Computed values

| crystal | symmetry | case | method | result |
|---|---|---|---|---|
| wurtzite ZnO | P63mc | S on O's site next to interstitial Li, charge +1 | r2SCAN meta-GGA | Bader charge on a single Zn atom at 3.3 Å from the defect centre 1.21 e; average net Bader charge of 2 zinc atoms at a distance of 3.5 Å from the defect centre 1.25 e; Bader charge on a single O atom at 4.0 Å from the defect centre -1.27 e |
| InGaZnO4 | P2/m | pair made of a native O interstitial and a H interstitial, Ga and Zn ordered in rows, charge +1, on the O site with 1 Ga at 1.94 Å and 3 In at 2.21 to 2.23 Å, atom: Zn with 4 O at 1.91 to 1.99 Å, 3.6 Å from the defect | r2SCAN meta-GGA | ground-state partial charge on zinc from Bader analysis 1.31 e; Δq_Bader(Zn) relative to the pristine bulk -0.02 e |
| TaSi2 | P6222 | Zn interstitial migration | r2SCAN meta-GGA | Bader charge of Zn in the lowest-energy configuration -1.10 e; m_Zn, lowest-energy state 0.0 μB; relaxation volume in the lowest-energy state 18.6 Å^3; nearest zinc-silicon separation in the lowest-energy state 2.18 Å; nearest zinc-tantalum separation in the lowest-energy state 2.67 Å |